Within r²SCAN+rVV10, BaLaTe₄ (C2/m) is found to have a formation energy per atom of -1.50 eV atom⁻¹. Fr₂Ba₂(CO₃)₃ (I2₁3) was studied in r²SCAN, where its formation energy per atom equals -2.21 eV atom⁻¹. Within r²SCAN+rVV10, Ca₂LaYTe₄ (P2/m) is found to have a formation energy per atom of -1.78 eV atom⁻¹. Ba₃La₃MgTe₈ (R-3m) was studied in r²SCAN+rVV10, where its formation energy per atom equals -1.78 eV atom⁻¹. Within r²SCAN, Ce₃Pt₅Si (Imma) is found to have a formation energy per atom of -1.19 eV atom⁻¹. TiRuAs (Pnma) was studied in r²SCAN, where its formation energy per atom equals -0.77 eV atom⁻¹. Within r²SCAN, Ca₂Pt₃Al₉ (C2/c) is found to have a formation energy per atom of -0.87 eV atom⁻¹. Within r²SCAN+rVV10, EuZrSb₂ (R-3m) is found to have a formation energy per atom of -1.06 eV atom⁻¹. Sr₂CaGeO (P4/mmm) was studied in r²SCAN, where its formation energy per atom equals -1.61 eV atom⁻¹. Li2FeF6 (P42/mnm) was studied in r²SCAN+U, where its formation energy per atom equals -2.62 eV atom⁻¹. Within r²SCAN, Ba3Au2In (P4/mmm) is found to have a formation energy per atom of -0.68 eV atom⁻¹. Within r²SCAN, Ag4ZnGa3 (Immm) is found to have a formation energy per atom of 0.06 eV atom⁻¹. Within r²SCAN, Sc9Ga3O2 (P-3m1) is found to have a formation energy per atom of -1.26 eV atom⁻¹. Sc₆PdP₂Se₃ (C2/m) was studied in r²SCAN, where its formation energy per atom equals -1.62 eV atom⁻¹. Within r²SCAN, Pt₁₂Ga₃Ge (P4/mmm) is found to have a formation energy per atom of -0.41 eV atom⁻¹. ordered Rb₂.₅Li₀.₅Bi (P6₃/mmc) was studied in r²SCAN+rVV10, where its formation energy per atom equals -0.49 eV atom⁻¹.